Simulation summary

Sn₂Ni₃Mg₂ [R3m] by r2SCAN meta-GGA → interband ε2 (0.5 eV) 66, interband ε2 (0.75 eV) 29, interband ε2 (1 eV) 24, interband ε2 (1.25 eV) 18, interband ε2 (1.5 eV) 10, interband ε2 (2 eV) 8.8
TaAl7 [Fm-3m] by r2SCAN meta-GGA → interband ε2 (0.5 eV) 253, interband ε2 (0.75 eV) 195, interband ε2 (1 eV) 71, interband ε2 (1.25 eV) 36, interband ε2 (1.5 eV) 28, interband ε2 (2 eV) 20
SnTi₂Sc [Cmcm] by r2SCAN meta-GGA → interband ε2 (3 eV) 11, interband ε2 (5 eV) 7.7
PdSc₆Te₂ [P6̄2m] by r2SCAN meta-GGA → interband ε2 (0.5 eV) 55, interband ε2 (0.75 eV) 31, interband ε2 (1 eV) 28, interband ε2 (1.25 eV) 33, interband ε2 (1.5 eV) 21, interband ε2 (2 eV) 14
VTiC [I4̄2d] by r2SCAN meta-GGA → interband ε2 (3 eV) 15, interband ε2 (5 eV) 7.6
Mg₃Ce [Fm3̄m] by r2SCAN meta-GGA → interband ε2 (0.5 eV) 25, interband ε2 (0.75 eV) 33, interband ε2 (1 eV) 27, interband ε2 (1.25 eV) 25, interband ε2 (1.5 eV) 22, interband ε2 (2 eV) 21
Hf₃Sc₂N₄ [P3̄m1] by r2SCAN meta-GGA → interband ε2 (3 eV) 4.6, interband ε2 (5 eV) 6.0
Nb12MoIn3 [Pmmm] by r2SCAN meta-GGA → interband ε2 (0.5 eV) 144, interband ε2 (0.75 eV) 80, interband ε2 (1 eV) 55, interband ε2 (1.25 eV) 45, interband ε2 (1.5 eV) 38, interband ε2 (2 eV) 27
Au₁₀SrBa [Pmmm] by r2SCAN meta-GGA → interband ε2 (0.5 eV) 51, interband ε2 (0.75 eV) 20, interband ε2 (1 eV) 13, interband ε2 (1.25 eV) 10, interband ε2 (1.5 eV) 8.7, interband ε2 (2 eV) 10
Y4Bi2AsP [P2/m] by r2SCAN+rVV10 → interband ε2 (3 eV) 13, interband ε2 (5 eV) 9.4
Y₆C₂PTe₃ [C2/m] by r2SCAN meta-GGA → interband ε2 (0.5 eV) 3.5, interband ε2 (0.75 eV) 0.91, interband ε2 (1 eV) 0.31, interband ε2 (1.25 eV) 0.12, interband ε2 (1.5 eV) 1.1, interband ε2 (2 eV) 8.4
Pt₅Rh₆V [Cmmm] by r2SCAN meta-GGA → interband ε2 (0.5 eV) 213, interband ε2 (0.75 eV) 110, interband ε2 (1 eV) 79, interband ε2 (1.25 eV) 70, interband ε2 (1.5 eV) 55, interband ε2 (2 eV) 33
Pd₆Ba₂SbTe [C2/m] by r2SCAN meta-GGA → interband ε2 (0.5 eV) 24, interband ε2 (0.75 eV) 17, interband ε2 (1 eV) 16, interband ε2 (1.25 eV) 14, interband ε2 (1.5 eV) 18, interband ε2 (2 eV) 16
Sn₄Sr₃ [Cmcm] by r2SCAN meta-GGA → interband ε2 (0.5 eV) 29, interband ε2 (0.75 eV) 19, interband ε2 (1 eV) 17, interband ε2 (1.25 eV) 17, interband ε2 (1.5 eV) 19, interband ε2 (2 eV) 22
Ba3Ag3Zn8 [Immm] by r2SCAN meta-GGA → interband ε2 (0.5 eV) 68, interband ε2 (0.75 eV) 36, interband ε2 (1 eV) 26, interband ε2 (1.25 eV) 24, interband ε2 (1.5 eV) 20, interband ε2 (2 eV) 14
AuGe₃Te₄ [Amm2] by r2SCAN+rVV10 → interband ε2 (3 eV) 14, interband ε2 (5 eV) 2.5
C15 Ir₂Sr by r2SCAN meta-GGA → interband ε2 (0.5 eV) 50, interband ε2 (0.75 eV) 45, interband ε2 (1 eV) 37, interband ε2 (1.25 eV) 59, interband ε2 (1.5 eV) 64, interband ε2 (2 eV) 35
Rh₂BaAsP [Cmcm] by r2SCAN meta-GGA → interband ε2 (0.5 eV) 63, interband ε2 (0.75 eV) 36, interband ε2 (1 eV) 20, interband ε2 (1.25 eV) 18, interband ε2 (1.5 eV) 13, interband ε2 (2 eV) 10
Fe₂HfSc [P4/mmm] by r2SCAN meta-GGA → interband ε2 (3 eV) 15, interband ε2 (5 eV) 10
In₅Ba₅Si [P6̄m2] by r2SCAN meta-GGA → interband ε2 (0.5 eV) 21, interband ε2 (0.75 eV) 23, interband ε2 (1 eV) 25, interband ε2 (1.25 eV) 29, interband ε2 (1.5 eV) 22, interband ε2 (2 eV) 20
Zr2Ir2Sn [P4/mbm] by r2SCAN meta-GGA → interband ε2 (3 eV) 21, interband ε2 (5 eV) 14
Zr7Zn [Fm-3m] by r2SCAN meta-GGA → interband ε2 (3 eV) 16, interband ε2 (5 eV) 6.1
CuMn₃Ti₄ [P4/mmm] by r2SCAN meta-GGA → interband ε2 (3 eV) 20, interband ε2 (5 eV) 11
RhZr₂As [P2₁/m] by r2SCAN meta-GGA → interband ε2 (3 eV) 15, interband ε2 (5 eV) 11
Al₂Ag₅Sr [Immm] by r2SCAN meta-GGA → interband ε2 (0.5 eV) 76, interband ε2 (0.75 eV) 49, interband ε2 (1 eV) 40, interband ε2 (1.25 eV) 26, interband ε2 (1.5 eV) 18, interband ε2 (2 eV) 7.8
Ag3Ga2Sn2 [P-1] by r2SCAN meta-GGA → interband ε2 (3 eV) 11, interband ε2 (5 eV) 3.7
Zr₅Si₂Bi₂ [Cmce] by r2SCAN meta-GGA → interband ε2 (0.5 eV) 53, interband ε2 (0.75 eV) 50, interband ε2 (1 eV) 38, interband ε2 (1.25 eV) 27, interband ε2 (1.5 eV) 22, interband ε2 (2 eV) 16
In₉Au₂Y₃ [Immm] by r2SCAN meta-GGA → interband ε2 (0.5 eV) 75, interband ε2 (0.75 eV) 55, interband ε2 (1 eV) 46, interband ε2 (1.25 eV) 37, interband ε2 (1.5 eV) 37, interband ε2 (2 eV) 27
Y₈CAs₃Se₄ [R3̄m] by r2SCAN meta-GGA → interband ε2 (0.5 eV) 8.5, interband ε2 (0.75 eV) 4.2, interband ε2 (1 eV) 3.0, interband ε2 (1.25 eV) 3.0, interband ε2 (1.5 eV) 1.9, interband ε2 (2 eV) 1.8
Al₃Pt₄PdLa₂ [P4̄m2] by r2SCAN meta-GGA → interband ε2 (3 eV) 11, interband ε2 (5 eV) 8.4
Na3N [Pnma] by r2SCAN meta-GGA → interband ε2 (0.5 eV) 7.0, interband ε2 (0.75 eV) 6.1, interband ε2 (1 eV) 5.7, interband ε2 (1.25 eV) 5.3, interband ε2 (1.5 eV) 5.1, interband ε2 (2 eV) 5.5
PdCoY₂Ge₄ [Amm2] by r2SCAN meta-GGA → interband ε2 (3 eV) 14, interband ε2 (5 eV) 9.6